First-principles data

LDA run on InGa2AlSb4 (space group Pmm2), -1.6% biaxial strain in the (001) plane finished: average volume per atom = 29.2 Å³ per atom
PBEsol run on HfNbVMoO8 (space group Pmmm) finished: average volume per atom = 11.3 Å³ per atom
PBE+D3(BJ) run on TaWS4 (space group P-3m1), -2.4% biaxial strain in the (0001) plane finished: lattice constant a = 3.150 Å, c = 24.23 Å, density = 7.863 g/cm³, average nearest-neighbor distance ⟨d_NN⟩ = 2.420 Å, smallest first-neighbour distance of sulfur = 2.406 Å, largest S–ligand distance in the first coordination shell = 2.435 Å
PBE run on CuAgI2, two-dimensional crystal finished: electron affinity χ = 3.41 eV